{"compound": "CO2", "space_group": "Pa-3, cubic", "system": "P = 1.5 GPa", "method": "PBEsol+D3(BJ)", "calculated minimum direct band gap [eV]": 6.894}
{"compound": "C10H8N6", "space_group": "P21", "system": "at 0.5 GPa", "method": "HISS", "calculated minimum direct band gap [eV]": 5.290}
{"compound": "GaIn3PAs3", "space_group": "Cm, monoclinic", "system": "under biaxial strain of -1% in the (001) plane", "method": "hybrid DFT (HSE06)", "calculated minimum direct band gap [eV]": 0.678}
{"compound": "C8H8N2O2", "space_group": "C2/c, monoclinic", "method": "HSE06+D3(BJ)", "calculated minimum direct band gap [eV]": 3.738}
{"compound": "C2H6N10S2", "space_group": "P-1, triclinic", "system": "P = 6 GPa", "method": "HSE06+D3(BJ)", "calculated minimum direct band gap [eV]": 2.959}
{"compound": "rubidium potassium zinc phosphide Rb2K2ZnP2", "space_group": "R-3m, rhombohedral", "system": "+1.2% axial strain in the [1-100] direction", "method": "TASK", "calculated minimum direct band gap [eV]": 2.981}
{"compound": "sodium copper gallium telluride NaCuGa2Te4", "space_group": "I-42m, tetragonal", "method": "r²SCAN0+SOC", "calculated minimum direct band gap [eV]": 1.230}
{"compound": "Ba2AgLiTe2F2", "space_group": "P-4m2, tetragonal", "method": "hybrid DFT (HSE06)", "calculated minimum direct band gap [eV]": 2.911}
{"compound": "Al3InAs2P2", "space_group": "P3m1, trigonal", "system": "-0.5% axial strain in the [11-20] direction", "method": "OFR2", "calculated minimum direct band gap [eV]": 1.819}
{"compound": "Cs2Cu2HfTe4", "space_group": "C222", "method": "DFT-PBEsol", "calculated minimum direct band gap [eV]": 1.153}
{"compound": "C4H4TlI3N2", "space_group": "P-1, triclinic", "system": "+0.75% axial strain in the [010] direction", "method": "HSE06+D3(BJ)", "calculated minimum direct band gap [eV]": 2.970, "harmonic average of the effective mass of holes over crystal directions [m0]": 2.413}
{"compound": "LiGeBiTe3", "space_group": "P3m1, trigonal", "method": "SCAN0", "calculated minimum direct band gap [eV]": 1.823}
{"compound": "Cd2Hg2Te3S", "space_group": "P1", "system": "-2% uniaxial strain along [001]", "method": "hybrid DFT (HSE06)", "calculated minimum direct band gap [eV]": 0.697, "E_strain [meV per atom]": 1.069, "applied uniaxial stress (σ > 0 for tension) [GPa]": -0.498}
{"compound": "Zr2TiS2Se4", "space_group": "P3m1, trigonal", "system": "P = 0.5 GPa", "method": "hybrid DFT (HSE06)", "calculated minimum direct band gap [eV]": 0.801}
{"compound": "indium gallium aluminum arsenide In3GaAl3As7", "space_group": "R3m, rhombohedral", "method": "DFT (r2SCAN)", "calculated minimum direct band gap [eV]": 0.662}
{"compound": "cesium potassium gold carbide CsK2Au3C6", "space_group": "C2/m, monoclinic", "method": "hybrid DFT (HSE06)", "calculated minimum direct band gap [eV]": 3.184, "harmonic average of the effective mass of holes over crystal directions [m0]": 0.736}